Simulation summary

[r2SCAN+rVV10] hydroxylated monoclinic ZrO2 (-111) facet with 4.5 μ-OH groups per nm², surface Zr atom (bonded to 6 O, and to Cl of the adsorbate; 1.6 Å below the adsorbate-free surface's top heavy atom) beside intact adsorbed SiMe3Cl, surface coverage 0.75 nm⁻² (remark: at best metastable, as a reacted form is lower): shortest bond length Zr-O = 2.00 Å, longest bond length Zr-O = 2.32 Å, bond length Zr-Cl (to the adsorbate) = 3.04 Å